Compound; System; Functional; Remark; Result
reaction Ru(EtCp)(dmpd)* → Ru(cyclo[C(CHCH3)CHCHCHCH])(dmpd)* + H* on Ru(0001) precovered with 5.0 H per nm²; 1.59 nm² cell, dmpd: 2,4-dimethylpentadienyl; harmonic transition-state theory on RPBE//rev-vdW-DF2; "the search may have missed a lower arrangement of the layer; may be too fast, as any rise to the separated fragments isn't counted; the reactant is unbound in this method, so this means little"; "log10 of the rate constant of the forward reaction in s⁻¹ at 200 °C 6.8; log10 of the rate constant of the forward reaction in s⁻¹ at 300 °C 7.9; log10 of the rate constant of the forward reaction in s⁻¹ at 400 °C 8.7"
Langmuir–Hinshelwood step SiH4* + F* → SiH3* + HF* on the (110) surface of Mo precovered with 7.1 F per nm²; surface cell area 1.12 nm²; harmonic transition-state theory on rev-vdW-DF2; "this method missed its lab check on clean surfaces' barriers; the layer rearranges into a higher form than its reference, and a lower one may exist; an adsorbed state may be short-lived; it may split as it lands; only an estimate, as no saddle converged"; "base-10 logarithm of the per-site forward rate constant in s⁻¹ at 200 °C and unit coverages -0.9; base-10 logarithm of the per-site forward rate constant in s⁻¹ at 300 °C and unit coverages 1.7; base-10 logarithm of the per-site forward rate constant in s⁻¹ at 400 °C and unit coverages 3.4"